DFT results

gaseous InF(OH), name: fluoro(hydroxo)indium by ωB97M-V without VV10//ωB97X-D3(BJ) (remark: not checked against measurements) -> isotropic static electronic polarizability 6.77 Å^3
O interstitial near the amorphous Al₂O₃/amorphous InGa₃Zn₂O₈ interface, 6.4 Å into the amorphous InGa3Zn2O8 from interface 2, bonded to 1 O at charge +2, bonded to 1 Ga + 2 In + 1 Zn at charge -2 by HSE06 (remark: one site in one model; the defect moves or rebonds away from this site; this method missed its lab check) -> (0/-2) charge transition level above the VBM of amorphous Al₂O₃ 1.21 eV, (0/-2) charge transition level below the CBM of amorphous Al₂O₃ 4.22 eV
a-HfO₂ with 6.7 F/nm², ligand transfer F* + Al(CH3)3 → CH3* + AlF(CH3)2, which hands CH3 to a top Hf atom (originally bonded to 5 F and 1 O), 1.19 nm² supercell by transition-state theory on HSE06-D3(BJ)//r2SCAN+rVV10 (remark: r2SCAN+rVV10 missed its lab check on barriers; a higher saddle may lie on the way; a lower path may exist; one patch of a glass that a learned potential made; the products lie above the transition state; the surface is metastable, as it has a lower form) -> log10(rate/s⁻¹) per free site, from the gas at 1 Torr and 150 °C 4.5, log10(rate/s⁻¹) per free site, from the gas at 1 Torr and 250 °C 3.3, log10(rate/s⁻¹) per free site, from the gas at 1 Torr and 350 °C 2.5, base-10 logarithm of the forward rate constant in s⁻¹ at 150 °C, with the adsorbed state as the initial state 4.9, base-10 logarithm of the forward rate constant in s⁻¹ at 250 °C, with the adsorbed state as the initial state 6.3, base-10 logarithm of the forward rate constant in s⁻¹ at 350 °C, with the adsorbed state as the initial state 7.2
reaction NiCp2(g) + 4 SiH3Cl(g) → NiSi2(s) + 2 CpH(g) + 2 SiCl2(g) + 5 H2(g) by ωB97M-V with measured sublimation enthalpies and rev-vdW-DF2's formation energy of the solid (remark: this method missed its lab check) -> ΔH_r at 298 K 0.63 eV
an isolated pair of neutral Ge and Bi atoms, lowest electronic state found, relative to the separate atoms by scalar-relativistic ωB97M-V (remark: not checked against measurements; lacks spin-orbit coupling, which matters here) -> potential energy of interaction with the atoms 1.1 Å apart 141.8 eV, potential energy of interaction with the atoms 1.2 Å apart 90.39 eV, potential energy of interaction with the atoms 1.3 Å apart 58.14 eV, potential energy of interaction with the atoms 1.4 Å apart 37.41 eV, potential energy of interaction with the atoms 1.5 Å apart 23.80 eV, potential energy of interaction with the atoms 1.6 Å apart 14.72 eV
CHC on Cu(111) by optB88-vdW//rev-vdW-DF2 (remark: the same calculation in rev-vdW-DF2 missed its lab check) -> ΔE_form (ref. CH₄(g) and H₂(g)) 3.90 eV
electron-impact ion-pair formation from gas-phase TiCl₃(NC₄H₈) yielding TiCl₃⁻ and rearranged NC₄H₈⁺, ligand: pyrrolidino by PBE0-D3(BJ)//ωB97X-D3(BJ) (remark: not checked against measurements) -> 0 K thermochemical limit for the reaction 6.25 eV
Ir(111) with a quarter monolayer of O adsorbed at fcc hollows in a (2×2) pattern, I atom (in HfI3; bonded to Hf) of reacted HfI4 (split into HfI3 (on Ir and O) and I (on Ir)), areal coverage of 0.98 per square nanometer by PBEsol ΔSCF on r2SCAN+rVV10 geometries (remark: its lab check passed, but had no case like this; other products may be lower; a charge-transfer final state, so the main line may lie higher) -> binding energy of the I 3d5/2 photoemission line (zero at the Fermi level, calibrated using one measured line) 618.87 eV
fully oxygen-covered TiN(111), with the O adatoms extending the N sublattice and a third of them carrying H, O atom (bonded to Ru, and to Ti of the surface; one of 2 alike) of intact adsorbed RuO4, areal coverage of 1.08 per square nanometer by r2SCAN+rVV10 (remark: an idealized termination; partly dissociated, with a bond stretched by over 18%; a bond of the surface opens) -> d(O–Ru) 1.96 Å, interatomic distance of the O-Ti bond (adsorbate to substrate) 1.78 Å, height z (z = 0 at the top heavy atom of the adsorbate-free surface) 2.5 Å
layer of adsorbed CH₃ on the Al-terminated γ-TiAl(110) slab, supercell area of 1.37 nm² by rev-vdW-DF2 (remark: the surface itself rearranges; at best metastable in rev-vdW-DF2; lies above a mixture of thinner and denser layers in rev-vdW-DF2; may be far too high, as forms that rebuild the surface were set aside) -> work function of the adsorbate-covered surface at 13.9 per nm² 4.23 eV, mean net charge per adsorbate from Bader analysis, coverage 13.9 per nm² -0.86 e
gaseous CrOCl3, name: trichlorooxochromium by B2GP-PLYP-D3(BJ)//ωB97X-D3(BJ) (remark: not checked against measurements; spin-contaminated) -> EA (vertical) 4.40 eV, electron affinity E(optimized neutral) − E(optimized anion) 4.89 eV
AlN:Zn,Si (16.7 and 16.7 cat%, respectively), layered hexagonal structure with the layers fixed flat, fully relaxed, single Al₃₂Zn₈Si₈N₄₈ SQS by r2SCAN+rVV10 -> average Bader charge of Al 2.52 e, average Bader charge of Zn 1.16 e, average Bader charge of Si 3.15 e, average Bader charge of N -2.40 e
Ca and Ti co-doped wurtzite AlN (16.7% and 16.7% of cation sites, respectively), single-domain (0001) epitaxial film, -3% biaxial strain, alloy modeled by one Al₃₂Ca₈Ti₈N₄₈ SQS by PBEsol (remark: not checked against measurements) -> piezoelectric modulus e33 1.02 C/m², piezoelectric modulus e31 -0.74 C/m², piezoelectric modulus e15 -0.52 C/m², piezoelectric stress constant e31,f of a clamped thin film -1.17 C/m²
gaseous FeCl2(CO)3, name: tricarbonyldichloroiron by PBE0-D3(BJ)//ωB97X-D3(BJ) (remark: not checked against measurements; a ground state's spin is unsure) -> VIE 8.94 eV, adiabatic IP 8.64 eV, EA (vertical) 1.60 eV, electron affinity E(optimized neutral) − E(optimized anion) 2.84 eV
Si-O bond-breaking step in the hydrolysis of Hf silicate by liquid water (cluster model Si(OH)₃-OHf(OH)₃), extra explicit H2O: 3, medium: pure water, mechanism: associative by B3LYP-D4/C-PCM (remark: this method missed its lab check; the metal has fewer neighbors than in many solids, so may react far more easily than its film; the metal may hold too few waters; forms with a further bridge, which can be much lower, were left out) -> G(top) − G(bottom) at 25 °C for the two points that set the ωB97M-V barrier 92.8 kJ/mol
AlEt3 adsorbed on bare NiAl(110), coverage 1.08 per nm², intact by rev-vdW-DF2 -> min. d(Al–Ni), adsorbate Al to surface Ni 2.67 Å
zinc-blende AlAs (F-43m), Co on Al's site, net spin 2 μB at charge 0 and 3 μB at charge -1 by HISS (remark: from an extrapolated curve; such values missed their lab check) -> E(q = 0, R_eq of q = -1) − E(q = 0, R_eq of q = 0) 0.15 eV, mean number of phonons emitted (Huang–Rhys factor) on relaxing in charge state 0 from the charge -1 geometry 6.4
alpha-gallium nitride, pair made of gallium-site boron and gallium-site magnesium, charge -1, C1 symmetry, local vibrational mode: the 2nd highest of 8 by PBEsol at r2SCAN's lattice (remark: may lie within the host's longitudinal optical band) -> harmonic vibrational frequency 743 1/cm
the aqueous equilibrium [Ru(H2O)6]³⁺ + NH2OH ⇌ [Ru(NH2OH)(H2O)5]³⁺ + H2O, ligand, in any protonation state: hydroxylamine by PBE0-D3(BJ)/SMD//B3LYP-D4 with no outer waters (remark: the same calculation in ωB97M-V/SMD missed its lab check; the method's mean absolute error on like measurements is 8.8 log units) -> base-10 logarithm of the binding constant K at 25 °C 11.4
gas-phase dissociation GeMe2 → GeMe + CH3 by ωB97M-V//ωB97X-D3(BJ) (remark: not checked against measurements; a structure keeps a stray imaginary mode) -> BDE at 0 K 2.73 eV
gaseous C2H5I, name: iodoethane by ωB97M-V//ωB97X-D3(BJ) -> VIE 9.21 eV, adiabatic IP 9.12 eV
Li and Y co-doped wurtzite ZnO (16.7% and 16.7% of cation sites, respectively), fully relaxed, single Zn₃₂Li₈Y₈O₄₈ SQS by r2SCAN (remark: not checked against measurements) -> lattice constant a 3.342 Å, unit-cell parameter c 5.087 Å
amorphous SiO₂ with a methylated surface, used as a model of SiOCH, having 2.8 Si-CH₃ and 1.4 OH per square nanometer, reaction Ru(tmm)(CO)3 → Ru(tmm)(CO)2* + CO (Ru(tmm)(CO)3 = tricarbonyl(trimethylenemethane)ruthenium) at a full inhibitor layer of HCOOH (bound by HCOOH + OH* → CHO2* + H2O; 1.4 per nm²), less one molecule per cell,, 1.45 nm² supercell, gas pressure 10 Pa by transition-state theory on optB88-vdW//r2SCAN+rVV10 (remark: not checked against measurements; an unconfirmed saddle; one patch of a glass that a learned potential made; the slab may have a lower form; with estimated vibrations) -> log10 of the net turnover frequency in s⁻¹ at 150 °C, neglecting competing reactions -13.6, log10 of the net turnover frequency in s⁻¹ at 250 °C, neglecting competing reactions -11.1, log10 of the net turnover frequency in s⁻¹ at 350 °C, neglecting competing reactions -9.4
a parallel bilayer of PtSe2 on GaSe in AbbA BcA stacking, sites lettered from the bottom, anions in capitals, strained to a common lattice by HSE06 on r2SCAN+rVV10 geometries (remark: not checked against measurements) -> E_VBM relative to the top-surface vacuum level, at k = Γ + 0.21(K − Γ) -5.959 eV, fraction of the VBM probability density in layer 1 from the bottom 42 %, fraction of the VBM probability density in layer 2 from the bottom 58 %, vacuum-aligned CBM (top-side vacuum, 0.48 of the way from Γ to M) -4.187 eV, proportion of the conduction-band-edge state localised in layer 1 from the bottom 5 %, proportion of the conduction-band-edge state localised in layer 2 from the bottom 95 %